Calculated properties

potassium metaplumbate in Cmc21, orthorhombic
functional: DFT-HSE06
calculated E_g: 2.77 eV

H6Mo5W in P-62m, hexagonal
functional: DFT-HSE06
calculated E_g: 0.00 eV